DFT results

When Fe2TlNaSe4 (No. 5) (on the lattice of NaTlFe2S4) is calculated with PBEsol, the average nearest-neighbor distance is 2.439 Å and the mean Se-site bond distance (CN = 2) is 2.268 Å. When AlHfTi6 (No. 187) (+1% biaxial strain in the (0001) plane, other dimensions held) is calculated with r²SCAN, the average nearest-neighbor distance is 2.903 Å, the shortest center-to-vertex distance in the Al coordination polyhedron is 2.896 Å and the distance from Al to its farthest first-shell neighbor is 2.984 Å. When Au2RuCo (No. 119) (on the lattice of RuRhAu2) is calculated with r²SCAN, the average nearest-neighbor distance is 2.794 Å and the mean Co-site bond distance (CN = 12) is 2.794 Å. When AlAg2Pd2 (No. 139) (+4.5% shear strain between [100] and [001]) is calculated with r²SCAN, the average nearest-neighbor distance is 2.660 Å, the shortest center-to-vertex distance in the Pd coordination polyhedron is 2.547 Å and the distance from Pd to its farthest first-shell neighbor is 3.077 Å. We ran r²SCAN on SrSnO3 (Cmcm) (on the lattice of CaSnO3) and found that its average nearest-neighbor distance is 2.128 Å and its mean Sr-site bond distance (CN = 8) is 2.520 Å. We ran r²SCAN on CoIrRuNb (No. 47) (+1.6% biaxial strain in the (001) plane, other dimensions held) and found that its average nearest-neighbor distance is 2.714 Å, its shortest center-to-vertex distance in the Nb coordination polyhedron is 2.714 Å and its distance from Nb to its farthest first-shell neighbor is 2.725 Å. When CuScMg (No. 189) (on the lattice of MgScRh) is calculated with r²SCAN, the average nearest-neighbor distance is 2.707 Å and the mean Cu-site bond distance (CN = 9) is 2.768 Å. When Ni2RhTi (No. 139) (on the lattice of TiRhCu2) is calculated with r²SCAN, the average nearest-neighbor distance is 2.525 Å and the mean Ni-site bond distance (CN = 12) is 2.646 Å.